{"compound": "Mo(110) (clean surface)", "system": "surface Mo atom (bonded to 10 Mo, and to Si of the adsorbate; level with the adsorbate-free surface's top heavy atom; one of 2 alike) beside reacted SiH2 (split into SiH (on Mo) and H (on Mo)), θ = 0.89 nm⁻²", "method": "r²SCAN+rVV10", "remark": "other products may be lower", "smallest bond length d(Mo–Mo) [Å]": 2.64, "d_max(Mo–Mo) [Å]": 3.30, "d(Mo–Si_ads) [Å]": 2.43}